DFT results

Compound; Case; Theory; Remark; Adsorption energy, defined as E(adsorbate/surface) − E(surface) − E(free adsorbate) [eV]
Mo(NtBu)2(NMe2)2 adsorbed on amorphous SiO2 with 2.1 OSiMe3 and 2.1 OH per nm²; molecularly adsorbed at 0.69 per nm²; rev-vdW-DF2//r2SCAN+rVV10; "not checked against measurements; one small patch, and a learned potential made the glass; the surface is metastable, as it has a lower form"; -0.75
ZrCp(NMe2)3 adsorbed on bare amorphous InGaZnO4; molecularly adsorbed at 0.86 per nm²; r2SCAN+rVV10; "not checked against measurements; one small patch, and a learned potential made the glass; at best metastable, as a reacted form is lower in r2SCAN+rVV10"; -3.71
CH4 adsorbed on amorphous Al2O3 with 7.2 OH per nm²; coverage 0.90 per nm², intact; r2SCAN+rVV10; "not checked against measurements; one small patch, and a learned potential made the glass; the surface is metastable, as it has a lower form"; -0.22
NiCp2 adsorbed on bare C54-TiSi2(001); molecularly adsorbed at 0.64 per nm²; rev-vdW-DF2; "not checked against measurements; may include a relaxation of the slab itself; partly dissociated, with a bond stretched by over 18%; the thin slab distorts; the surface is metastable, as it has a lower form; a bond of the surface opens"; -3.69